First-principles data

Mg3Hf2TaN6 (C2/m), (100) surface, 6.6 Å film
functional: r²SCAN+SOC
calculated band gap: 0.00 eV

Al5RhY (P4/mmm)
functional: HISS
elastic constant C33: 218.7 GPa
elastic constant C44: 78.72 GPa
Poisson's ratio (Hill average): 0.209

Sn2Pb2Te3S (P4/mmm)
functional: LDA (VWN)
remark: doubtful: it includes the strain energy of another functional's geometry
energy of mixing from PbSnS2 and PbSnTe2 in the P4/mmm structure: 66.57 meV/atom

Ga4In3P6As (Imm2), S(P) (site 3 of 6), 1 out of 12
functional: DFT-HSE06
calculated widest gap near the Fermi level: 1.322 eV
calculated gap between filled and empty levels: 0.000 eV

FeRaLiF6 (P312)
functional: DFT-r2SCAN
lattice constant a: 5.288 Å
lattice constant c: 5.694 Å

Hf4AlP (I422), Zr substituting for Hf, 1 in 16
functional: DFT-r2SCAN
substitution energy: -0.08 eV

NiMnSe2 (P-3m1), (10-10) surface, 6.3 Å thick
functional: BLYP
remark: doubtful
magnetic moment: 0.77 μB per atom

Pd5ScTe (P4/mmm), I(Te), 1 out of 4
functional: r²SCAN-L
density of states within about 0.4 eV of the Fermi level: 0.413 states/eV per atom